Calculated properties

Formula, Symmetry, Theory, Result
Sc2MnRh9, P4/mmm, DFT-r2SCAN, nearest-neighbour Mn–Rh distance 2.67 Å; d_NN(Rh–Rh) 2.67 Å; nearest-neighbour Sc–Rh distance 2.73 Å
KMgVF6, Imma, r2SCAN+U, energy above hull (E_hull) 31 meV per atom; ρ 2.80 g cm⁻³
Hf4MnCu, P4/mmm, DFT-r2SCAN, volume 19.1 Å3/atom
ScRu6P4, P-6m2, DFT-r2SCAN, mean Bader charge on scandium atoms 1.68 e; mean Bader charge on ruthenium atoms -0.03 e; mean Bader charge on phosphorus atoms -0.37 e
RbIn2PuI6, R3, r2SCAN+U, volume 49.3 Å3/atom
Ni2RhB, Cmcm, DFT-r2SCAN, maximum ρλ over the transport axes 11.5 ×10⁻¹⁶ Ω m²; degree of transport spin polarisation 22 %
Hf2Pd4ZnAl, P-3m1, DFT-r2SCAN, Al 3p electron count per atom (filled states) 2.4; occupied Al 3p band center relative to the Fermi level -3.19 eV
Y2Ni16Ga, R3m, DFT-r2SCAN, Y 4d electron count per atom (filled states) 2.3; occupied Y 4d band center relative to the Fermi level -2.86 eV; Ni 3d electron count per atom (filled states) 8.8; occupied Ni 3d band center relative to the Fermi level -2.08 eV; Ga 4s electron count per atom (filled states) 1.3; occupied Ga 4s band center relative to the Fermi level -7.76 eV
Au2Sn3, P63/mmc, DFT-r2SCAN, formation enthalpy -0.08 eV atom⁻¹
CoMnS3, P-1, DFT-HSE06, calculated E_g^dir 0.88 eV
CaMg30NiO32, P4/mmm, r2SCAN+U, energy above hull (E_hull) 17 meV per atom; ρ 3.68 g cm⁻³
Cu6VWSe8, F-43m, DFT-r2SCAN, stiffness matrix element C11 58.5 GPa; stiffness matrix element C12 26.2 GPa; stiffness matrix element C44 19.8 GPa
Rb4P2Se6·4H2O, Pnnm, DFT-r2SCAN, volume 19.4 Å3/atom
K2FeP2S6, P21/c, DFT-r2SCAN, conduction-band effective mass 29.00 mₑ
BiSF, P3m1, r2SCAN+rVV10, volume 20.0 Å3/atom
La6MgCo2, C2/m, DFT-r2SCAN, shear modulus 14.2 GPa; Young's modulus (Y) 36.7 GPa; Poisson's ratio σ 0.29; ρ 6.20 g cm⁻³; bulk modulus −V(∂P/∂V) 29.3 GPa; A_U 3.6